Calculated properties

Ca₃MgSe₄ (P4/mmm) | hybrid DFT (HSE06) | calculated direct gap Eg^dir 2.95 eV | calculated band gap with SOC 2.80 eV
FeHfI₆ (P-31c) | hybrid DFT (HSE06) | calculated direct gap Eg^dir 2.86 eV